Calculations on Pt₅Zn₂Ga [Pbam] with r2SCAN yield a n(Ga 4p) per atom summed over filled states of 2.5 and a barycentre of the filled part of the Ga 4p band referenced to the Fermi energy of -4.53 eV.
Calculations on SrYGa₃ [Cmcm] with r2SCAN yield a second-order elastic constant C44 of 45.7 GPa, a second-order elastic constant C55 of 43.6 GPa and a second-order elastic constant C66 of 31.7 GPa.
With r2SCAN, we obtain for HfGa₂Al [P4/mmm] a second-order elastic constant C11 of 143 GPa, a second-order elastic constant C12 of 89.2 GPa, a second-order elastic constant C13 of 82.0 GPa, a second-order elastic constant C33 of 185 GPa, a second-order elastic constant C44 of 52.2 GPa and a second-order elastic constant C66 of 39.8 GPa.
Calculations on UMn4Al8 [I4/mmm] with r2SCAN yield a ħω_p of 3.54 eV, a square root of the mean-square Fermi velocity of 4.23 ×10⁵ m/s, a λ × ρ_0 of 18.8 ×10⁻¹⁶ Ω m², a minimum plasma frequency of 3.19 eV, a maximum plasma energy ħω_p of 3.70 eV and a resistivity scaling figure of merit ρλ for the best axis of 18.2 ×10⁻¹⁶ Ω m².
With r²SCAN+rVV10, we obtain for AlGeSe [R3̄m] a shear modulus of 23.0 GPa, a modulus of elasticity in tension of 57.3 GPa, a Poisson ratio of 0.25, a density of 4.08 g cm⁻³, a bulk modulus of elasticity of 32.6 GPa and a universal elastic anisotropy index of 2.4.
With r2SCAN, we obtain for BiTa₃O₉ [P2₁/m] a mean Bader effective charge Q_B of Bi of 2.08 e, a mean Bader effective charge Q_B of Ta of 3.05 e and a mean Bader effective charge Q_B of O of -1.25 e.
Calculations on LaIr₂SnSb [P4/nmm] with r2SCAN yield an incompressibility of 143 GPa.
Calculations on Sc₈MgHf₂ [C2/m] with r2SCAN yield an average volume per atom of 24.2 Å³ per atom.